At the r2SCAN level, In1 Pr1 Rh1 [P6̄2m] shows an incompressibility of 96 GPa.

At the an optimally tuned hybrid (PBE-based, with a spin-orbit correction) level, As2 Se2 Te1 [P2₁/c] shows a computed band gap indirectness (E_dir − E_g) from the optimally tuned hybrid of 0.17 eV.

According to r2SCANh, inverse spinel diiron nickel tetraoxide [Imma] has a maximum local magnetic moment of 3.94 μ_B, a μ_0M of 0.33 T and an energy change from FM to the most stable non-FM ordering of -225 meV per magnetic atom. Experimentally, NiFe2O4 (Fd-3m) has an ordered moment of 4.73 μB (for Fe, octahedral site, neutron diffraction) and a saturation magnetisation of 0.335 T.

According to r2SCAN, C1 N1 Zr4 [Imma] (remark: the magnetic order is undecided) has a magnetic moment of 0.1 μB/atom.

According to r2SCAN, Cu5 Ga2 Pd1(041) surface [Pbam] has a γ_surf of 1.2 J/m^2.

According to r2SCAN+rVV10, Al7 Ba2 Mg1(011) surface [C222] has a workfunction of 3.5 eV.

According to r2SCAN, La7Pb3O2 [Cmmm] has a magnetic moment of 0.0 μB/atom.

At the r2SCAN level, Ba3 Cd2 Sn3 [Cmcm] shows a computed band gap E_g of 0.0 eV.

According to r2SCAN, Al2 Pd1(110) surface [Fm3̄m] has a γ_surf of 1.4 J/m^2.

At the r2SCAN level, eta-Ta₂N₃ [Pnma] shows a magnetic moment of 0.0 μB/atom.

According to HSE06, As1 Bi1 Cd2 O6 [Cmc2₁] has a computed minimum direct band gap of 3.75 eV.

At the rev-vdW-DF2 level, S3 Sb4 [R3̄m] shows a V/N of 26 Å³/atom.